Compound & System & Theory & Remark & Result \\
\hline
regular C-C bond near the interface of SiO2 with the (0001) and (000-1) faces of 4H-SiC (model 4) & 1.1 Å into the 4H-SiC from interface 1, the Si face, (0001), of 4H-SiC against SiO2, total charge 0, reaction: C-C + H2O → C-OH + H-C & r2SCAN+rVV10 & one path at one site in one model; not checked against measurements & initial-state energy relative to the isolated neutral site and gas-phase H2O -0.22 eV; ΔETS vs. neutral site + H2O(g) 3.15 eV; final-state energy on the reaction path, measured from the unreacted neutral site and isolated H2O 1.47 eV \\
normal Si–Si bond in the vicinity of the Si0.75Ge0.25(001)/SiO2 interface (Si0.75Ge0.25 at the in-plane lattice constant of Si) & 1.6 Å into the Si0.75Ge0.25 from interface 1, total charge 0, reaction: among the atoms of Si-Si + H2O, a step that breaks Si-Si and O-H and forms Si-O, Si-H and Si-O & r2SCAN+rVV10 & one path at one site in one model; not checked against measurements & initial-state energy relative to the isolated neutral site and gas-phase H2O -0.48 eV; final-state energy on the reaction path, measured from the unreacted neutral site and isolated H2O -0.22 eV \\
regular As-As bond near the Al2O3/As-terminated GaAs(001) interface & 1.0 Å into the GaAs from interface 1, the upper As-terminated (001) face of GaAs against Al2O3, total charge 0, reaction: As-As + H2O → As-OH + H-As & hybrid DFT (HSE06) & one path at one site in one model; an end point may not be fully relaxed; not checked against measurements & initial-state energy relative to the isolated neutral site and gas-phase H2O -0.24 eV; ΔETS vs. neutral site + H2O(g) 1.67 eV; final-state energy on the reaction path, measured from the unreacted neutral site and isolated H2O 1.09 eV \\
near-interface regular Hf–O bond, a-HfO2 on a-SiO2 & 2.1 Å into the amorphous HfO2 from interface 1, total charge 0, reaction: among the atoms of Hf-O + H2O, a step that breaks Hf-O, Hf-O, Hf-O and O-H and forms Hf-O, Hf-O, Hf-O, Hf-O, Hf-O and O-H & DFT (r2SCAN) & one path at one site in one model; not checked against measurements & initial-state energy relative to the isolated neutral site and gas-phase H2O -0.45 eV; final-state energy on the reaction path, measured from the unreacted neutral site and isolated H2O 1.01 eV \\
near-interface regular Si–O bond, a-La2O3 on a-SiO2 & 2.7 Å into the amorphous SiO2 from interface 1, total charge 0, reaction: Si-O + H2O → Si-OH + H-O & HISS & one path at one site in one model; not checked against measurements & initial-state energy relative to the isolated neutral site and gas-phase H2O 0.89 eV; final-state energy on the reaction path, measured from the unreacted neutral site and isolated H2O -0.92 eV \\
near-interface regular In–O bond, a-Al2O3 on a-InGaZnO4 & 2.0 Å into the amorphous InGaZnO4 from interface 1, total charge 0, reaction: In-O + H2O → In-OH + H-O & r2SCAN+rVV10 & one path at one site in one model; the bonds that change differ from those named; not checked against measurements & initial-state energy relative to the isolated neutral site and gas-phase H2O -0.52 eV; ΔETS vs. neutral site + H2O(g) -0.26 eV; final-state energy on the reaction path, measured from the unreacted neutral site and isolated H2O -0.68 eV \\
regular Si-O bond near the boundary between an amorphous SiO2 layer and its amorphous InGaZnO4 underlayer (model 2) & 2.1 Å into the amorphous SiO2 from interface 1, total charge 0, reaction: Si-O + H2O → Si-OH + H-O & RPBE & one path at one site in one model; may include a change elsewhere in the stack; not checked against measurements & initial-state energy relative to the isolated neutral site and gas-phase H2O 0.60 eV; ΔETS vs. neutral site + H2O(g) 2.07 eV; final-state energy on the reaction path, measured from the unreacted neutral site and isolated H2O 1.05 eV \\
near-interface regular Zn–O bond, a-Al2O3 on a-InGaZn4O7 & 0.2 Å into the amorphous Al2O3 from interface 1, total charge 0, reaction: Zn-O + H2O → Zn-OH + H-O & r2SCAN+rVV10 & one path at one site in one model; not checked against measurements & initial-state energy relative to the isolated neutral site and gas-phase H2O 0.11 eV; ΔETS vs. neutral site + H2O(g) 1.50 eV; final-state energy on the reaction path, measured from the unreacted neutral site and isolated H2O 0.21 eV \\
near-interface regular Zn–O bond, a-HfO2 on a-InGa3Zn2O8 & 0.3 Å into the amorphous HfO2 from interface 1, total charge 0, reaction: Zn-O + H2O → Zn-OH + H-O & RPBE & one path at one site in one model; not checked against measurements & initial-state energy relative to the isolated neutral site and gas-phase H2O 0.87 eV; ΔETS vs. neutral site + H2O(g) 1.91 eV; final-state energy on the reaction path, measured from the unreacted neutral site and isolated H2O 1.05 eV \\
regular Si-O bond near the interface of SiO2 on the polar faces of GaN & 1.3 Å into the amorphous SiO2 from interface 1, the Ga face, (0001), of GaN against SiO2, total charge 0, reaction: Si-O + H2O → Si-OH + H-O & RPBE & one path at one site in one model; an end point may not be fully relaxed; not checked against measurements & initial-state energy relative to the isolated neutral site and gas-phase H2O -0.72 eV \\
near-interface regular Hf–O bond, a-HfO2 on a-In2O3 & 2.0 Å into the amorphous HfO2 from interface 1, total charge 0, reaction: Hf-O + H2O → Hf-OH + H-O & RPBE & one path at one site in one model; the bonds that change differ from those named; may include a change elsewhere in the stack; not checked against measurements & initial-state energy relative to the isolated neutral site and gas-phase H2O 1.32 eV; ΔETS vs. neutral site + H2O(g) 2.40 eV; final-state energy on the reaction path, measured from the unreacted neutral site and isolated H2O 1.07 eV \\
regular In-O bond near the interface of amorphous Al2O3 on cubic bixbyite (Ia3̄) In2O3(001) & 0.6 Å into the bixbyite In2O3 from interface 2, total charge 0, reaction: In-O + H2O → In-OH + H-O & DFT (r2SCAN) & one path at one site in one model; the reactants have a lower arrangement; not checked against measurements & initial-state energy relative to the isolated neutral site and gas-phase H2O 0.46 eV \\
regular Si-Si bonding site near the interface of Si(001) with Si4O5N2 & 0.1 Å into the amorphous Si4O5N2 from interface 2, total charge 0, reaction: among the atoms of Si-Si + H2O, a step that breaks Si-Si and O-H and forms Si-H, Si-O and Si-H & hybrid DFT (HSE06) & one path at one site in one model; not checked against measurements & initial-state energy relative to the isolated neutral site and gas-phase H2O 0.33 eV; final-state energy on the reaction path, measured from the unreacted neutral site and isolated H2O 1.85 eV \\
a regular In-O bond near the interface of amorphous Al2O3 on amorphous In3GaZn2O8 & 3.3 Å into the amorphous In3GaZn2O8 from interface 2, total charge 0, reaction: In-O + H2O → In-OH + H-O & DFT (r2SCAN) & one path at one site in one model; an end point may not be fully relaxed; not checked against measurements & initial-state energy relative to the isolated neutral site and gas-phase H2O 0.25 eV; ΔETS vs. neutral site + H2O(g) 0.62 eV; final-state energy on the reaction path, measured from the unreacted neutral site and isolated H2O -0.09 eV \\